Computed values

An O atom (of a hydroxyl; neighbours Zn at 1.97 Å (which has 4 O), Zn at 2.09 Å (4 O), Zn at 2.22 Å (5 O); H at 0.993 Å; 0.99 Å from the defect) at interstitial H (charge +1; as a hydroxyl; nearest metals Zn at 2.3 Å, Zn at 2.4 Å, Zn at 2.5 Å, Zn at 2.5 Å and Zn at 2.8 Å) in a-In-Zn-O (cation ratio In:Zn = 1:5) was studied in HSE06 on r2SCAN geometries (remark: such values missed their lab check; a learned potential made the glass), where its ¹⁷O quadrupole coupling constant (C_Q) equals -4.00 MHz and its quadrupolar asymmetry equals 0.49.
Within HSE06 on r2SCAN geometries, an O atom (bonded to 2 In and 2 Zn at 1.98 to 2.31 Å) in a-In-Zn-O (cation ratio In:Zn = 1:1) (defect-free, quenched sample 5) (remark: such values missed their lab check; a learned potential made the glass) is found to have a ¹⁷O quadrupole coupling constant (C_Q) of 1.86 MHz.
An O atom (bonded to 2 Ga and 1 Zn; 2.95 Å from the defect) at an O vacancy (charge 0; the missing O was bonded to 3 Ga; nearest metals Ga at 1.4 Å, Ga at 2.2 Å, Ga at 2.8 Å, Zn at 3.3 Å and Ga at 3.3 Å) in a-Ga-Zn-O (cation ratio Ga:Zn = 2:1) was studied in LAK on r2SCAN geometries (remark: such values missed their lab check; a learned potential made the glass), where its ¹⁷O quadrupole coupling constant (C_Q) equals 4.44 MHz.
An O atom (bonded to 1 In, 2 Ga and 1 Zn; 3.56 Å from the defect) at interstitial H (charge +1; as a hydroxyl; nearest metals Ga at 2.4 Å, Ga at 2.5 Å, In at 2.6 Å, Ga at 2.7 Å and In at 3.0 Å) in amorphous In-Ga-Zn oxide (In:Ga:Zn = 1:2:1) was studied in LAK on r2SCAN geometries (remark: such values missed their lab check; a learned potential made the glass), where its ¹⁷O quadrupole coupling constant (C_Q) equals 1.65 MHz.
An O atom (bonded to 2 In, 1 Ga and 1 Zn at 1.81 to 2.47 Å) in amorphous 3:2:1 indium-gallium-zinc oxide (defect-free, quenched sample 5) was studied in HSE06 on r2SCAN geometries (remark: such values missed their lab check; a learned potential made the glass), where its ¹⁷O quadrupole coupling constant (C_Q) equals 3.47 MHz.
Within LAK on r2SCAN geometries, an O atom (bonded to 3 Ga; 3.39 Å from the defect) at interstitial H (charge -1; as a hydroxyl; nearest metals Ga at 2.4 Å, Ga at 2.5 Å, Ga at 2.8 Å, Ga at 3.0 Å and Ga at 3.0 Å) in Ga2O3 in the amorphous phase (remark: such values missed their lab check; a learned potential made the glass; metals trap two of the electrons; includes a lasting rearrangement of the glass) is found to have a ¹⁷O quadrupole coupling constant (C_Q) of 4.56 MHz.
An O atom (bonded to 1 In, 1 Ga and 1 Zn at 1.83 to 2.09 Å) in amorphous In-Ga-Zn oxide (In:Ga:Zn = 2:3:1) (defect-free, quenched sample 3) was studied in DFT-r2SCAN (remark: such values missed their lab check; a learned potential made the glass), where its ¹⁷O quadrupole coupling constant (C_Q) equals 4.29 MHz and its quadrupolar asymmetry equals 0.28.
An O atom (bonded to 4 In at 2.12 to 2.49 Å) in amorphous In-Ga-Zn oxide (In:Ga:Zn = 10:1:1) (defect-free, quenched sample 6) was studied in HSE06 on r2SCAN geometries (remark: such values missed their lab check; a learned potential made the glass), where its ¹⁷O quadrupole coupling constant (C_Q) equals -3.48 MHz.